Calculated properties

rhombohedral La₅Y₃Sb₈ [R-3m, No. 166], (0001) plane strained biaxially by +2.25%
functional: r²SCAN
volume: 34.1 Å³/atom

orthorhombic Ta₃VCo₂ [Fmm2, No. 42], under uniaxial strain of +0.5% in the [001] direction
functional: r²SCAN
lattice constant a: 4.900 Å
lattice constant b: 8.441 Å
lattice constant c: 8.499 Å
density: 13.45 g/cm³
mean distance to the nearest neighbour: 2.520 Å
shortest distance from Co to its first shell of neighbours: 2.450 Å

kesterite Cu₂ZnSnSe₄ [I-4, No. 82], (110) plane strained biaxially by +1.5%
functional: HSE
computed smallest direct gap: 0.698 eV
lab value: unstrained Cu2ZnSnSe4 (kesterite, I-4): band gap 0.96 eV (direct, at zone centre, optical absorption)

tetragonal Hf₃MoC₄ [I4/mmm, No. 139]
functional: GGA-PBEsol
bulk modulus: 274 GPa

rhombohedral VAu [R-3m, No. 166]
functional: PET-OMat-S (machine-learned potential)
formation energy: 0.17 eV/atom

cubic NiSeTe [P2₁3, No. 198]
functional: PET-OMat-S (machine-learned potential)
bulk modulus: 78 GPa

α-tetrathiafulvalene (C₆H₄S₄) [P2₁/c, No. 14], at a pressure of 1.5 GPa
functional: CAM-B3LYP
computed band gap: 4.96 eV

orthorhombic PdAu₄ [Immm, No. 71]
functional: r²SCAN
volume: 17.0 Å³/atom